Simulation summary

Calculations on ordered Sr0.5Ca0.5S in P4/nmm (for T = 300 K) with r2SCAN+rVV10 yield a lattice thermal conductivity (k_L) of 10 W m⁻¹ K⁻¹, a monoisotopic lattice thermal conductivity of 10 W m⁻¹ K⁻¹, a lattice thermal conductivity κ_L for 100 nm grains of 6.0 W m⁻¹ K⁻¹, a thermal diffusivity α (lattice only) of 6.7 mm²/s, a C_V/V of 1.54 MJ/(m³ K) and a heat-capacity-weighted anharmonic phonon linewidth as a percentage of frequency of 1.0.
Calculations on CrSnSe3 in P21/m with r2SCAN+rVV10 yield an average frequency weighted by the Cr partial VDOS of 212 cm⁻¹, an average frequency weighted by the Sn partial VDOS of 113 cm⁻¹ and an average frequency weighted by the Se partial VDOS of 139 cm⁻¹.
Calculations on Ag2CdSiTeSe3 in Cm with r2SCAN+rVV10 and r2SCAN (remark: signs depend on the cell's orientation) yield an e31 component of the piezoelectric stress tensor of 0.19 C m⁻², an e32 component of the piezoelectric stress tensor of -0.19 C m⁻², an e33 component of the piezoelectric stress tensor of 0.02 C m⁻² and an e35 component of the piezoelectric stress tensor of -0.03 C m⁻².
With r²SCAN, we obtain for Co2PtS4 in Fd-3m (for T = 600 K) (remark: metallic, and in good metals electrons carry most of the heat; the lattice part leaves out scattering by electrons, so may be too high) a lattice thermal conductivity (k_L) of 5.9 W m⁻¹ K⁻¹, a monoisotopic lattice thermal conductivity of 6.0 W m⁻¹ K⁻¹, a lattice thermal conductivity κ_L for 100 nm grains of 4.0 W m⁻¹ K⁻¹, a thermal diffusivity α (lattice only) of 2.3 mm²/s, a C_V/V of 2.61 MJ/(m³ K) and a heat-capacity-weighted anharmonic phonon linewidth as a percentage of frequency of 1.5.